## Σ13(510) molybdenum grain boundary decorated with carbon interstitially in voids 1 and 2 and substitutionally at the compressed site
PET-MAD (a learned potential) results
average segregation energy per defect: -1.38 eV
grain boundary energy per unit area: -0.938 J m⁻²
GB expansion e_GB: 0.832 Å

## W Σ9(114) GB + Si_i (site 1) + C_i (site 3)
LDA (SIESTA, on a learned potential's structure, single-ζ) results
specific grain boundary resistance: 1.585 fΩ m²

## arsenic substituted for silicon at site 1 (next to 1 Ti and 4 Si) in atomic layer 2 of wide sample 1 of an amorphous Ti₀.₅₀Si₀.₅₀ contact on silicon
PET-MAD (a learned potential, unrelaxed) results
segregation energy E_seg from the bulk: 0.24 eV

## second configuration of the Σ9(114) grain boundary in copper
r²SCAN results
grain boundary energy per unit area: 0.773 J m⁻²
GB expansion e_GB: 0.273 Å
specific grain boundary resistance: 0.1016 fΩ m²